{"compound": "monoclinic Re2ZrK2N6", "space_group": "C2/m", "method": "r2SCAN + SOC", "valence-band spin splitting Δ_v [meV]": 0.00, "spin-splitting parameter α of the valence band [eV Å]": 0.00, "conduction band spin-splitting energy [meV]": 0.00, "conduction-band spin-splitting coefficient α [eV Å]": 0.00}
{"compound": "Ca3Hf2ZrN6", "space_group": "C2/m", "method": "r2SCAN + SOC", "valence-band spin splitting Δ_v [meV]": 0.00, "spin-splitting parameter α of the valence band [eV Å]": 0.00, "conduction band spin-splitting energy [meV]": 0.00, "conduction-band spin-splitting coefficient α [eV Å]": 0.00}
{"compound": "trigonal SrGeTeO6", "space_group": "P-31c", "method": "r2SCAN + SOC", "valence-band spin splitting Δ_v [meV]": 0.00, "spin-splitting parameter α of the valence band [eV Å]": 0.00, "conduction band spin-splitting energy [meV]": 0.00, "conduction-band spin-splitting coefficient α [eV Å]": 0.00}
{"compound": "NaTlIBr", "space_group": "R3m", "method": "r2SCAN + SOC", "valence-band spin splitting Δ_v [meV]": 43, "spin-splitting parameter α of the valence band [eV Å]": 0.39, "conduction band spin-splitting energy [meV]": 620}
{"compound": "monoclinic Al14Mg3O24", "space_group": "Cm", "method": "r2SCAN + SOC", "valence-band spin splitting Δ_v [meV]": 0.00, "conduction band spin-splitting energy [meV]": 0.00}
{"compound": "YNb3S6", "space_group": "P63/mcm", "method": "r2SCAN + SOC", "valence-band spin splitting Δ_v [meV]": 0.00, "spin-splitting parameter α of the valence band [eV Å]": 0.00, "conduction band spin-splitting energy [meV]": 0.00, "conduction-band spin-splitting coefficient α [eV Å]": 0.00}
{"compound": "orthorhombic Ga4PbCaO8", "space_group": "Imm2", "method": "r2SCAN + SOC", "valence-band spin splitting Δ_v [meV]": 0.00, "spin-splitting parameter α of the valence band [eV Å]": 0.06, "conduction band spin-splitting energy [meV]": 230}
{"compound": "monoclinic BeNaRbBr4", "space_group": "P21/m", "method": "r2SCAN + SOC", "valence-band spin splitting Δ_v [meV]": 0.00, "spin-splitting parameter α of the valence band [eV Å]": 0.00, "conduction band spin-splitting energy [meV]": 0.00, "conduction-band spin-splitting coefficient α [eV Å]": 0.00}
{"compound": "trigonal BiYTeO6", "space_group": "P-31c", "method": "r2SCAN + SOC", "valence-band spin splitting Δ_v [meV]": 0.00, "spin-splitting parameter α of the valence band [eV Å]": 0.00, "conduction band spin-splitting energy [meV]": 0.00, "conduction-band spin-splitting coefficient α [eV Å]": 0.00}
{"compound": "Na4BiInO6", "space_group": "C2", "method": "r2SCAN + SOC", "valence-band spin splitting Δ_v [meV]": 9, "conduction band spin-splitting energy [meV]": 0.00}
{"compound": "triclinic C14H11IN2S", "space_group": "P-1", "method": "r2SCAN + SOC", "valence-band spin splitting Δ_v [meV]": 0.00, "spin-splitting parameter α of the valence band [eV Å]": 0.00, "conduction band spin-splitting energy [meV]": 0.00, "conduction-band spin-splitting coefficient α [eV Å]": 0.00}
{"compound": "monoclinic C10H12I8N2Te", "space_group": "C2/c", "method": "r2SCAN + SOC", "valence-band spin splitting Δ_v [meV]": 0.00, "spin-splitting parameter α of the valence band [eV Å]": 0.00, "conduction band spin-splitting energy [meV]": 0.00, "conduction-band spin-splitting coefficient α [eV Å]": 0.00}
{"compound": "Zn3PCl3", "space_group": "Pm", "method": "r2SCAN + SOC", "valence-band spin splitting Δ_v [meV]": 0.00, "conduction band spin-splitting energy [meV]": 0.00}
{"compound": "Cs2La2TeS3", "space_group": "P3m1", "method": "r2SCAN + SOC", "valence-band spin splitting Δ_v [meV]": 0.00, "conduction band spin-splitting energy [meV]": 0.00}
{"compound": "monoclinic PdLi2K2O4", "space_group": "C2/m", "method": "r2SCAN + SOC", "valence-band spin splitting Δ_v [meV]": 0.00, "spin-splitting parameter α of the valence band [eV Å]": 0.00, "conduction band spin-splitting energy [meV]": 0.00, "conduction-band spin-splitting coefficient α [eV Å]": 0.00}
{"compound": "monoclinic C11H8Br2N4", "space_group": "Cc", "method": "r2SCAN + SOC", "valence-band spin splitting Δ_v [meV]": 0.00, "conduction band spin-splitting energy [meV]": 0.00}